We ran DFT-HSE06 on an O self-interstitial paired with an O self-interstitial (O_i–O_i) in alpha-quartz SiO2 [P3_221, #154] (charge 0, spin 1, about C1 symmetry, nucleus: O with 1 O at 1.20 Å, part of the defect, 1.2 Å from the atom with the most spin) and found that its ¹⁷O principal hyperfine coupling constant (smallest in magnitude) is 54.4 MHz, its intermediate-magnitude principal value of the ¹⁷O hyperfine tensor is -70.4 MHz, its ¹⁷O principal hyperfine coupling constant (largest in magnitude) is -84.5 MHz and its core contribution to the ¹⁷O Fermi contact term is 70.9 MHz.
When a Cl-for-O substitution (Cl_O) in m-ZrO2 (charge +2, spin 1/2, on the O site with 3 Zr at a mean 2.09 Å, about C1 symmetry, nucleus: O with 3 Zr at 2.15 to 2.33 Å and 1 Cl at 2.40 Å, with the most spin) is calculated with DFT-HSE06 (remark: this charge is never the stable one), the ¹⁷O principal hyperfine coupling constant (smallest in magnitude) is 66.4 MHz, the intermediate-magnitude principal value of the ¹⁷O hyperfine tensor is 67.0 MHz, the ¹⁷O principal hyperfine coupling constant (largest in magnitude) is -275 MHz and the core contribution to the ¹⁷O Fermi contact term is 97.9 MHz.
We ran DFT-HSE06 on a vacancy of Zr in ZrSiO4 [I41/amd] (charge -3, spin 1/2, about Cs symmetry, nucleus: O with 1 Si at 1.69 Å and 1 Zr at 2.37 Å, with the most spin) (remark: this charge is never the stable one; the state is in doubt) and found that its ¹⁷O principal hyperfine coupling constant (smallest in magnitude) is 90.0 MHz, its intermediate-magnitude principal value of the ¹⁷O hyperfine tensor is 93.5 MHz, its ¹⁷O principal hyperfine coupling constant (largest in magnitude) is -300 MHz and its core contribution to the ¹⁷O Fermi contact term is 110 MHz.
When a C-for-O substitution paired with H at an interstitial site (C_O–H_i) in monoclinic Ga2O3 (charge 0, spin 1/2, on the O site with 3 Ga at a mean 1.91 Å, about Cs symmetry, nucleus: O with 4 Ga at 1.87 to 2.09 Å, 2.87 Å from the atom with the most spin, mean of 2 alike) is calculated with DFT-HSE06 (remark: this charge is never the stable one), the ¹⁷O principal hyperfine coupling constant (smallest in magnitude) is -3.87 MHz, the intermediate-magnitude principal value of the ¹⁷O hyperfine tensor is -3.90 MHz, the ¹⁷O principal hyperfine coupling constant (largest in magnitude) is -18.6 MHz and the core contribution to the ¹⁷O Fermi contact term is 3.87 MHz.